{"formula": "H-terminated Si(001)-(2×1) with rebonded SB steps", "case": "reaction SiCl2(g) + H* → SiHCl2* (insertion in a surface bond) at a surface Si atom that is rebonded to a step, 4.73 nm² cell", "xc": "transition-state theory on r²SCAN+rVV10", "remark": "not checked against measurements", "common logarithm of the barrier-crossing frequency per free site, in s⁻¹, from the gas at 1 Torr and 400 °C": 1.6, "common logarithm of the barrier-crossing frequency per free site, in s⁻¹, from the gas at 1 Torr and 600 °C": 1.6, "common logarithm of the barrier-crossing frequency per free site, in s⁻¹, from the gas at 1 Torr and 800 °C": 1.6, "common logarithm of the barrier-crossing frequency per free site, in s⁻¹, from the gas at 1 Torr and 1000 °C": 1.7, "log10 of the rate constant in s⁻¹ from the adsorbed state at 400 °C": 7.6, "log10 of the rate constant in s⁻¹ from the adsorbed state at 600 °C": 8.6}
{"formula": "(0001) surface of fluorinated α-Al₂O₃, 15.3 F atoms/nm²", "case": "ligand transfer F* + AlCl3 → Cl* + AlFCl2, which hands Cl to a top Al atom (originally bonded to 3 O and 3 F), 1.37 nm² cell", "xc": "transition-state theory on RPBE//r²SCAN+rVV10", "remark": "r2SCAN+rVV10 missed its lab check on barriers; a surface atom is also pulled from its site; the products lie above the transition state; this method's largest rise lies between other states", "log10 of the gas-surface reaction rate per open site in s⁻¹ at 1 Torr and 150 °C, gas phase as the initial state": -21.0, "log10 of the gas-surface reaction rate per open site in s⁻¹ at 1 Torr and 250 °C, gas phase as the initial state": -16.7, "log10 of the gas-surface reaction rate per open site in s⁻¹ at 1 Torr and 350 °C, gas phase as the initial state": -13.8}
{"formula": "Si₀.₅Ge₀.₅(100)-(2×1) with its dimer atoms each bearing one H", "case": "etch step (*Ge)(*GeH)(*Si)SiH + HF(g) → (*Ge)(*Si)SiHF + *GeH2 (HF breaking the Si-Ge dimer bond), at a site where one Si atom starts bonded to H at 1.49, Si at 2.36, Ge at 2.40, Ge at 2.45 Å, 1.22 nm² cell", "xc": "transition-state theory on rev-vdW-DF2//r²SCAN+rVV10", "remark": "r2SCAN+rVV10 missed its lab check on barriers; one random arrangement of the alloy", "log10 of the gas-surface reaction rate per open site in s⁻¹ at 1 Torr and 25 °C, gas phase as the initial state": -15.3, "log10 of the gas-surface reaction rate per open site in s⁻¹ at 1 Torr and 250 °C, gas phase as the initial state": -7.3, "log10 of the gas-surface reaction rate per open site in s⁻¹ at 1 Torr and 600 °C, gas phase as the initial state": -2.9, "log10 of the rate constant (s⁻¹) from the adsorbed state at 25 °C": -9.0, "log10 of the rate constant (s⁻¹) from the adsorbed state at 250 °C": 0.1}
{"formula": "otherwise H-covered GaN(0001), with one Al atom in the nearest like top site that isn't bonded to the site", "case": "reaction NH3(g) + CH3* → NH2* + CH4(g) (exchange with a surface group; the molecule's H atom bonds to the surface group's C atom, and the rest of the molecule stays on the surface) at a surface Ga atom, H on three top atoms in four, a neighbouring Ga bears H, 1.05 nm² cell", "xc": "transition-state theory on RPBE//r²SCAN+rVV10", "remark": "not checked against measurements", "common logarithm of the barrier-crossing frequency per free site, in s⁻¹, from the gas at 1 Torr and 700 °C": 0.2, "common logarithm of the barrier-crossing frequency per free site, in s⁻¹, from the gas at 1 Torr and 900 °C": 0.6, "common logarithm of the barrier-crossing frequency per free site, in s⁻¹, from the gas at 1 Torr and 1100 °C": 0.8, "log10 of the rate constant in s⁻¹ from the adsorbed state at 700 °C": 5.9, "log10 of the rate constant in s⁻¹ from the adsorbed state at 900 °C": 7.1, "log10 of the rate constant in s⁻¹ from the adsorbed state at 1100 °C": 8.0}